Computed values

Within r2SCAN, monoclinic Ti2O7C2 [C2/m] is found to have an optical dielectric constant of 3.06.
tetragonal YOCl [P4/nmm] was studied in HSE06, where its optical dielectric constant equals 3.84, its lowest zone-center optical phonon frequency equals 90 cm-1 and its highest Γ-point phonon frequency including LO–TO splitting equals 594 cm-1.
Within r2SCAN, rhombohedral Tl2GeF6 [R3] is found to have an optical dielectric constant of 2.50, a lowest zone-center optical phonon frequency of 40 cm-1 and a highest Γ-point phonon frequency including LO–TO splitting of 617 cm-1.
Within r2SCAN, KSr2Nb3O10 [Cmcm] is found to have an optical dielectric constant of 4.16, a lowest optical phonon frequency of -8 cm-1 and a highest Γ-point phonon frequency including LO–TO splitting of 946 cm-1.
Within r2SCAN, trigonal Cd2SrSb2 [P-3m1] is found to have an optical dielectric constant of 12.92.
tetragonal CuNa5PoO2 [P4/mmm] was studied in r2SCAN, where its optical dielectric constant equals 3.92, its lowest optical phonon frequency equals 84 cm-1, its highest Γ-point phonon frequency including LO–TO splitting equals 696 cm-1 and its frequency of Na vibrating in phase with its periodic images equals 176 cm-1.
Within r2SCAN, monoclinic Hf3GeO8 [P2] is found to have an optical dielectric constant of 4.41, a lowest zone-center optical phonon frequency of 99 cm-1, a highest Γ-point phonon frequency including LO–TO splitting of 789 cm-1 and a mean polar phonon frequency of 184 cm-1.
Within r2SCAN, Li2ZrTeO6 [R3] is found to have an optical dielectric constant of 3.97, a lowest zone-center optical phonon frequency of 178 cm-1 and a highest Γ-point phonon frequency including LO–TO splitting of 831 cm-1.
monoclinic Mg3BaS4 [Pm] was studied in r2SCAN, where its optical dielectric constant equals 3.91, its lowest zone-center optical phonon frequency equals 39 cm-1, its highest Γ-point phonon frequency including LO–TO splitting equals 433 cm-1 and its mean polar phonon frequency equals 172 cm-1.
Within r2SCAN, trigonal MgSrSbH [P3m1] is found to have an optical dielectric constant of 7.67, a lowest zone-center optical phonon frequency of 93 cm-1, a highest Γ-point phonon frequency including LO–TO splitting of 1150 cm-1 and a mean polar phonon frequency of 111 cm-1.
rhombohedral La2TeF4 [R-3m] was studied in r2SCAN, where its optical dielectric constant equals 4.65, its lowest optical phonon frequency equals 75 cm-1 and its highest Γ-point phonon frequency including LO–TO splitting equals 421 cm-1.
Within r2SCAN, orthorhombic PdNa2S2 [Immm] is found to have an optical dielectric constant of 6.29.
SrAl2O(BO3)2 [R-3c] was studied in r2SCAN, where its optical dielectric constant equals 2.37.
rhombohedral InScBi2O6 [R3] was studied in r2SCAN, where its optical dielectric constant equals 5.37, its lowest zone-center optical phonon frequency equals 76 cm-1, its highest Γ-point phonon frequency including LO–TO splitting equals 645 cm-1 and its mean polar phonon frequency equals 125 cm-1.
orthorhombic KAsH2 [Imm2] was studied in r2SCAN, where its optical dielectric constant equals 3.30, its lowest zone-center optical phonon frequency equals 85 cm-1 and its highest Γ-point phonon frequency including LO–TO splitting equals 2133 cm-1.
Within r2SCAN, tetragonal ZnLa2BaO5 [I4/mcm] is found to have an optical dielectric constant of 4.46, a lowest zone-center optical phonon frequency of 66 cm-1, a highest Γ-point phonon frequency including LO–TO splitting of 626 cm-1 and a mean polar phonon frequency of 147 cm-1.
monoclinic Be2SrBr6 [C2/m] was studied in r2SCAN, where its optical dielectric constant equals 3.07, its lowest optical phonon frequency equals 37 cm-1, its highest Γ-point phonon frequency including LO–TO splitting equals 573 cm-1 and its summed width of the hyperbolic frequency windows equals 174 cm-1.
Within r2SCAN, monoclinic LiBF4 [Cc] is found to have an optical dielectric constant of 1.60.
Within r2SCAN, tetragonal CuNa2KO2 [I4mm] is found to have an optical dielectric constant of 3.15, a lowest optical phonon frequency of 96 cm-1, a highest Γ-point phonon frequency including LO–TO splitting of 713 cm-1 and a frequency of Na vibrating in phase with its periodic images of 220 cm-1.
monoclinic Na2KB3O6 [P2_1/c] was studied in r2SCAN, where its optical dielectric constant equals 2.36, its lowest optical phonon frequency equals 49 cm-1, its highest Γ-point phonon frequency including LO–TO splitting equals 1566 cm-1 and its Pekar factor 1/ε∞ − 1/ε_0 equals 0.271.
Within r2SCAN, trigonal Al3AsO6 [P-3] is found to have an optical dielectric constant of 3.18.
Within r2SCAN, B2SO6 [C2] is found to have an optical dielectric constant of 2.48.
Within r2SCAN, cubic CsYSe2O6 [Pa-3] is found to have an optical dielectric constant of 3.20, a lowest zone-center optical phonon frequency of 47 cm-1 and a highest Γ-point phonon frequency including LO–TO splitting of 869 cm-1.
Within r2SCAN, orthorhombic YNaGeO4 [Pnma] is found to have an optical dielectric constant of 3.07, a lowest zone-center optical phonon frequency of 76 cm-1, a highest Γ-point phonon frequency including LO–TO splitting of 854 cm-1, a lowest polar phonon frequency of 163 cm-1 and a Δn(0) of 0.37.